DFT results

| crystal | symmetry | method | result |
|---|---|---|---|
| Sr6Y2Al4O15 | C2 | r2SCAN | stiffness coefficient c11 172 GPa; stiffness coefficient c12 50.2 GPa; stiffness coefficient c13 81.0 GPa; stiffness coefficient c22 172 GPa; stiffness coefficient c23 63.3 GPa; stiffness coefficient c33 211 GPa |
| monoclinic BF5In2 | Cm, No. 8 | r2SCAN+rVV10 and r2SCAN | electron Fröhlich coupling constant 2.22; electron polaron binding energy 67 meV; electron-polaron mass m_pol 0.28 m_0; hole Fröhlich parameter α_h 2.92; polaron binding energy for holes 90 meV; m_pol (holes) 0.42 m_0 |